Calculated properties

aqueous [Pt(C2H4NO2)2], square planar, singlet, ligand bound by 2 amine N and 2 carboxyl O; ligand, in any protonation state: glycinate; B3LYP-D4/C-PCM with 12 explicit outer waters; ⟨r(Pt–N_amine)⟩ 2.037 Å; ⟨r(Pt–O_carboxyl)⟩ 2.056 Å; hydrogen-bond number N_HB (donor: solute, acceptor: outer waters) 3; n_HB accepted from outer-shell waters 5